Task: estimate the transition-state theory on optB88-vdW//r²SCAN+rVV10 result for the reaction C6H11O* + H2O → C6H12O + OH* at a full inhibitor layer of 3-hexyne (bound by hexyne + H* → C6H11*; 2.7 per nm²) on amorphous TiO2 with 4.1 OH per nm² (1.46 nm² cell, gas at 10 Pa) (remark: r2SCAN+rVV10 missed its lab check on layers' densities and losses; one patch of a glass that a learned potential made; the loss may only thin the layer).
Answer: log10 of the site-normalised net rate (s⁻¹) at 150 °C, parallel reactions not considered -2.1, log10 of the site-normalised net rate (s⁻¹) at 250 °C, parallel reactions not considered -0.9, log10 of the site-normalised net rate (s⁻¹) at 350 °C, parallel reactions not considered -0.6 and log10 of the site-normalised net rate (s⁻¹) at 450 °C, parallel reactions not considered -0.4

Task: estimate the transition-state theory on optB88-vdW//r²SCAN+rVV10 result for the reaction O-H* + SiMe2(NMe2)2 → O-SiMe2(NMe2)* + HNMe2 (SiMe2(NMe2)2 = bis(dimethylamino)dimethylsilane) on β-Si₃N₄(0001) with 6.0 OH/nm² and 6.0 NH/nm² (1.50 nm² periodic slab, gas held at 10 Pa) (remark: r2SCAN+rVV10 missed its lab check on sticking probabilities; a lower path may exist; the slab has a lower form).
Answer: log10 of the site-normalised net rate (s⁻¹) at 150 °C, parallel reactions not considered -0.3, log10 of the site-normalised net rate (s⁻¹) at 250 °C, parallel reactions not considered -0.8, log10 of the site-normalised net rate (s⁻¹) at 350 °C, parallel reactions not considered -1.1 and log10 of the site-normalised net rate (s⁻¹) at 450 °C, parallel reactions not considered -1.3

Task: estimate the transition-state theory on optB88-vdW//r²SCAN+rVV10 result for the reaction OH* + ethanedithiol → C2H5S2* + H2O (ethanedithiol = 1,2-ethanedithiol) on amorphous HfO₂ surface with an OH density of 6.7 nm⁻² (1.19 nm² periodic slab, gas held at 10 Pa) (remark: r2SCAN+rVV10 missed its lab check on sticking probabilities; a lower path may exist; one patch of a glass that a learned potential made; the product isn't quite the equation's).
Answer: log10 of the site-normalised net rate (s⁻¹) at 150 °C, parallel reactions not considered 3.5, log10 of the site-normalised net rate (s⁻¹) at 250 °C, parallel reactions not considered 3.9, log10 of the site-normalised net rate (s⁻¹) at 350 °C, parallel reactions not considered 3.4 and log10 of the site-normalised net rate (s⁻¹) at 450 °C, parallel reactions not considered 3.0

Task: estimate the transition-state theory on rev-vdW-DF2//r²SCAN+rVV10 result for the reaction Hf(OtBu)4 → C16H35HfO4* + H* (by C-H scission; Hf(OtBu)4 = tetrakis(tert-butoxo)hafnium) at a full inhibitor layer of butylphosphonic acid (bound by BuPO3H2 → PC4H10O3* + ½ H2; 5.7 per nm²) on pristine Ru(0001) (1.57 nm² periodic slab, gas held at 10 Pa) (remark: not checked against measurements; a surface atom is drawn up, over an unknown barrier; from a constrained structure, not a true saddle; its electronic state is in doubt; the final products' energy is unknown; the reference layer relaxed to a lower form; with estimated vibrations).
Answer: log10 of the site-normalised net rate (s⁻¹) at 150 °C, parallel reactions not considered -105.6, log10 of the site-normalised net rate (s⁻¹) at 250 °C, parallel reactions not considered -86.5 and log10 of the site-normalised net rate (s⁻¹) at 350 °C, parallel reactions not considered -73.5

Task: estimate the transition-state theory on r²SCAN+rVV10 result for the reaction SiMe2Cl2 → SiMe2Cl* + Cl* (SiMe2Cl2 = dichlorodimethylsilane) on amorphous Al₂O₃ surface with an OH density of 7.2 nm⁻² (1.11 nm² periodic slab, gas held at 10 Pa) (remark: this method missed its lab check on sticking probabilities; a lower path may exist; a product has no bond to the surface, and might desorb; one patch of a glass that a learned potential made; the product can fall back, so it assumes a further step that takes 1 s; the slab has a lower form; with estimated vibrations).
Answer: log10 of the site-normalised net rate (s⁻¹) at 150 °C, parallel reactions not considered -5.0, log10 of the site-normalised net rate (s⁻¹) at 250 °C, parallel reactions not considered -4.2, log10 of the site-normalised net rate (s⁻¹) at 350 °C, parallel reactions not considered -3.6 and log10 of the site-normalised net rate (s⁻¹) at 450 °C, parallel reactions not considered -4.0

Task: estimate the transition-state theory on r²SCAN+rVV10 result for the reaction Mo(CO)6 → Mo(CO)5* + CO* at a full inhibitor layer of aniline (bound by aniline → C6H6N* + ½ H2; 2.6 per nm²) on bare Mo(110) (1.54 nm² cell, gas at 10 Pa) (remark: not checked against measurements; with estimated vibrations).
Answer: log10 of the site-normalised net rate (s⁻¹) at 150 °C, parallel reactions not considered -12.5, log10 of the site-normalised net rate (s⁻¹) at 250 °C, parallel reactions not considered -10.8 and log10 of the site-normalised net rate (s⁻¹) at 350 °C, parallel reactions not considered -9.6

Task: estimate the transition-state theory on rev-vdW-DF2//r²SCAN+rVV10 result for the reaction O-H* + WCl5 → O-WCl4* + HCl at a full inhibitor layer of acetic acid (bound by AcOH + OH* → C2H3O2* + H2O; 3.4 per nm²), less one molecule per cell, on amorphous SiO₂ surface with an OH density of 4.1 nm⁻² (1.45 nm² periodic slab, gas held at 10 Pa) (remark: not checked against measurements; an unconfirmed saddle; one patch of a glass that a learned potential made; the slab has a lower form; with estimated vibrations).
Answer: log10 of the site-normalised net rate (s⁻¹) at 250 °C, parallel reactions not considered -2.6, log10 of the site-normalised net rate (s⁻¹) at 400 °C, parallel reactions not considered -2.2 and log10 of the site-normalised net rate (s⁻¹) at 550 °C, parallel reactions not considered -1.9

Task: estimate the transition-state theory on r²SCAN+rVV10 result for the reaction [C4H10N]* + MoO2Cl2 → Cl* + [C4H10N]MoO2Cl* at a full inhibitor layer of butylamine (bound by BuNH2 → C4H10N* + ½ H2; 5.6 per nm²) on clean TiN(100) surface (1.78 nm² periodic slab, gas held at 10 Pa) (remark: not checked against measurements; from a constrained structure, not a true saddle; the top may be a constrained point on the way into the layer; with estimated vibrations).
Answer: log10 of the site-normalised net rate (s⁻¹) at 250 °C, parallel reactions not considered 2.8, log10 of the site-normalised net rate (s⁻¹) at 400 °C, parallel reactions not considered 2.1 and log10 of the site-normalised net rate (s⁻¹) at 550 °C, parallel reactions not considered 1.7

Q: What does transition-state theory on rev-vdW-DF2//r²SCAN+rVV10 give for the reaction O-[C4H12NSi]* + HfCl4 → O-HfCl3* + [C4H12NSi]Cl at a full inhibitor layer of bis(dimethylamino)dimethylsilane (bound by SiMe2(NMe2)2 + H* → SiC4H12N* + C2H7N; 3.1 per nm²) on amorphous Ta₂O₅ surface with an OH density of 4.7 nm⁻² (1.27 nm² periodic slab, gas held at 10 Pa) (remark: not checked against measurements; one patch of a glass that a learned potential made; the slab has a lower form; with estimated vibrations)?
A: The log10 of the site-normalised net rate (s⁻¹) at 150 °C, parallel reactions not considered is -19.9, the log10 of the site-normalised net rate (s⁻¹) at 250 °C, parallel reactions not considered is -16.4 and the log10 of the site-normalised net rate (s⁻¹) at 350 °C, parallel reactions not considered is -14.1.

Task: estimate the transition-state theory on optB88-vdW//r²SCAN+rVV10 result for the reaction SiMe(NMe2)3 → SiMe(NMe2)2* + NMe2* (SiMe(NMe2)3 = tris(dimethylamino)(methyl)silane) on bare W(110) (1.13 nm² cell, gas at 10 Pa) (remark: r2SCAN+rVV10 missed its lab check on sticking probabilities).
Answer: log10 of the site-normalised net rate (s⁻¹) at 150 °C, parallel reactions not considered 4.3, log10 of the site-normalised net rate (s⁻¹) at 250 °C, parallel reactions not considered 4.2, log10 of the site-normalised net rate (s⁻¹) at 350 °C, parallel reactions not considered 4.2 and log10 of the site-normalised net rate (s⁻¹) at 450 °C, parallel reactions not considered 4.0

Task: estimate the transition-state theory on r²SCAN+rVV10 result for the reaction Hf(NMe2)4 → Hf(NMe2)3* + NMe2* (Hf(NMe2)4 = tetrakis(dimethylamido)hafnium) at a full inhibitor layer of butylamine (bound by BuNH2 → C4H10N* + ½ H2; 6.1 per nm²), less one molecule per cell, on pristine Cu(111) (1.48 nm² periodic slab, gas held at 10 Pa) (remark: not checked against measurements; a surface atom is drawn up, over an unknown barrier; from a constrained structure, not a true saddle; the final products' energy is unknown; the inhibitors move aside, over an unknown barrier; with estimated vibrations).
Answer: log10 of the site-normalised net rate (s⁻¹) at 150 °C, parallel reactions not considered -46.7, log10 of the site-normalised net rate (s⁻¹) at 250 °C, parallel reactions not considered -38.8 and log10 of the site-normalised net rate (s⁻¹) at 350 °C, parallel reactions not considered -33.4